Simulation summary

formula	symmetry	case	functional	remark	surface energy [J/m^2]
RhVO4	Cmcm	(111) surface	r²SCAN	-	1.3
Sr₃Al₁₀Si₂	I4/mmm, No. 139	(116) facet	r²SCAN	-	0.7
Hg2CdZnS4	Pmm2	(001) surface	r²SCAN	-	0.2
CaYGaGeO₆	Pc, No. 7	(010) facet	r2SCAN+rVV10	-	1.6
NaFe(CO3)(SeO3)	R3	(10-17) surface	r2SCAN+U+rVV10	-	0.5
Mo₂N₃	P6₃/mcm, No. 193	(101̄3) facet	r²SCAN	-	1.8
CsK₂B₆O₁₀Br	Cm, No. 8	(110) facet	r²SCAN	may be polar	0.5
Na₈SrZnW₂N₈	P1, No. 1	(100) facet	r²SCAN	perhaps lowered by a distortion	0.4
CsGaC₉Te₂	Fmmm, No. 69	(001) facet	DFT-LDA	-	0.1
Zr6SiBr12	R-3	(10-10) surface	r2SCAN+rVV10	perhaps lowered by a distortion	0.3
La₂Sb₂O₇Cl₂	C2/m, No. 12	(111̄) facet	r²SCAN	-	0.8
Cu₅S₃	C2/m, No. 12	(110) facet	GGA-PBEsol	perhaps lowered by a distortion	0.3
AuReN₂	P4₂/mmc, No. 131	(203) facet	r²SCAN	-	0.5
BaIr2O6	P63/mcm	(10-13) surface	r²SCAN	-	0.8
IrTa7Nb7ReO40	P1	(001) surface	r²SCAN	-	0.7
Ti₄Re₂OsPd	P4/mmm, No. 123	(210) facet	r²SCAN	-	3.0
YIn₇Ge₇O₂₄(CO₄)	P1, No. 1	(101̄) facet	r²SCAN	-	0.9
CaSn₂As₂	R3̄m, No. 166	(0001) facet	r2SCAN+rVV10	-	0.3
AcI₃	P2₁/m, No. 11	(001) facet	r2SCAN+rVV10	-	0.1
Pt₂Ge	P6₃/mmc, No. 194	(101̄2) facet	r²SCAN	perhaps lowered by a distortion	1.2
L12 Pt₃Pb	Pm3̄m, No. 221	(211) facet	r²SCAN	-	1.2
half-Heusler ZrPdGe	F-43m	(311) surface	r2SCAN+rVV10	may be polar	2.2
CaY₂Se₄	I4̄2d, No. 122	(100) facet	r2SCAN+rVV10	-	0.8
L12 Mn₃Ge	Pm3̄m, No. 221	(111) facet	r²SCAN	-	1.3
CuNi₃Te₄	C2/m, No. 12	(112̄) facet, NSP calculation	r2SCAN+rVV10	-	0.5
Ti₅Ru₁₀Sn₂Si₃	C2/m, No. 12	(112̄) facet	r2SCAN+rVV10	-	2.9
CuSe2O7	C2/c	(110) surface	r2SCAN+U+rVV10	-	0.2
Ba24HgHf5O34(O2)	P1	(011) surface	r²SCAN	-	0.7
Cu₁₁Au₇Si₂	Cm, No. 8	(111) facet	r²SCAN	-	1.2
Mn₇O₈	Fm3̄m, No. 225	(211) facet	r²SCAN	-	1.3
Cu2AuZn3	Immm	(112) surface	r²SCAN	-	1.2
Sn₇Ge₂₄TcTe₃₂	R3m, No. 160	(0001) facet	r2SCAN+rVV10	may be polar	0.4